compound & symmetry & case & functional & theoretical band gap [eV] \\
\hline
TiSi3O8 & Cmmm & - & HSE06 & 3.6 \\
SrSiO3 & Pm-3m & +1.5% uniaxial strain along [110] & LC-ωPBE & 10.3 \\